DFT results

HISS+SOC predicts that tetragonal Sc2HfInC (P4/mmm) (uniaxial strain ε = +1% along [110]) has an average volume per atom of 18.4 Å³/atom. optPBE-vdW gives TiZrS3Se (Cm) an average volume per atom of 22.6 Å³/atom. DFT (r2SCAN) gives Pd2CuSn (I4/mmm) an average volume per atom of 15.3 Å³/atom. DFT-LDA gives monoclinic BaCaH2O2At2 (Cm) an average volume per atom of 23.4 Å³/atom.